CaMn4O8 in C2/m, No. 12 | r2SCAN+U | average Bader volume per Ca atom 13.5 Å³ | average Bader volume per Mn atom 7.6 Å³ | average Bader volume per O atom 14.7 Å³
Rb4Np3PuS8 in R-3m | r2SCAN+rVV10 | m*_DOS (electrons) 7.6 m₀ | conduction band effective density of states Nc at 300 K 5.3e+20 cm^-3 | gap to the next-higher conduction band in the same spin channel 0.01 eV | energy separation to the opposite-spin conduction band minimum 0.45 eV | hole effective mass mh* 1.4 m₀ | m*_DOS,h 3.0 m₀
Ni5Sn3 in C2/c, No. 15 | DFT (r2SCAN) | formation energy from the elements -0.18 eV per atom
Rb6LuS4 in P63mc | r2SCAN+rVV10 | ⟨q_Bader⟩(Rb) 0.72 e | ⟨q_Bader⟩(Lu) 1.82 e | ⟨q_Bader⟩(S) -1.48 e
K2CuP4O12 in Cc, No. 9 | r2SCAN+U | convex hull distance ΔE_hull 0.0 meV/atom | ρ 2.93 g/cc; vs experiment: density 2.91 g/cm³ (single crystal, X-ray diffraction)
Zr7Bi in Fm-3m, No. 225 | DFT (r2SCAN) | shear modulus 35.8 GPa | Young's modulus (Y) 95.5 GPa | Poisson's ratio 0.33 | ρ 7.61 g/cc | bulk modulus 95.4 GPa | elastic anisotropy index Aᵁ 2.0
NiPd6Zn2 in P4_2/mnm, No. 136 | DFT (r2SCAN) | free-carrier plasma frequency 3.81 eV | RMS Fermi velocity 4.47 ×10⁵ m/s | electrical resistivity times electron MFP 18.3 ×10⁻¹⁶ Ω m² | lowest plasma frequency ωp 3.15 eV | maximum plasma frequency 4.10 eV | ρλ product along the best axis 17.8 ×10⁻¹⁶ Ω m²
LaNi2Cu4 in I4/mmm, No. 139 | DFT (r2SCAN) | g(EF) 0.44 per eV per atom
La3Pd4Al2 in C2/m, No. 12 | DFT (r2SCAN) | C46 1.4 GPa
TiGaGe in Cmcm, No. 63 | DFT (r2SCAN) | absorption cross section per unit volume of a small sphere in water from 400 to 700 nm 9.8 μm²/μm³ | absorption cross section per unit volume of a small sphere in water from 700 to 1350 nm 5.0 μm²/μm³
Ni2VSe4 in C2/m, No. 12 | DFT (r2SCAN) (remark: metallic, and in good metals electrons carry most of the heat) | bulk-to-shear modulus ratio 1.68 | speed of longitudinal sound waves 4.60 km s⁻¹ | shear-wave speed cs 2.65 km s⁻¹ | mean sound velocity vm 2.94 km s⁻¹ | Debye temperature 334 K | minimum lattice contribution to the thermal conductivity 0.80 W/(m K)
GdReH9 in P6_3/mmc, No. 194 | DFT (r2SCAN) | nearest-neighbour Re–H distance 1.70 Å | nearest-neighbour Gd–H distance 2.39 Å
SrPd(PO4)2 in P-3, No. 147 | hybrid DFT (HSE06) | theoretical band gap 3.31 eV
Ca2Zn3In5 in Ibam | DFT (r2SCAN) | atomic volume 23.5 Å³ per atom
ScZrFeGe2 in C2/m, No. 12 | DFT (r2SCAN) | C11 214 GPa | C12 83.1 GPa | C13 56.0 GPa | C22 208 GPa | C23 70.8 GPa | C33 239 GPa
NaZn2AlSe4 in I-42m, No. 121 | DFT (r2SCAN) | band gap Eg neglecting spin-orbit coupling (r2SCAN) 2.20 eV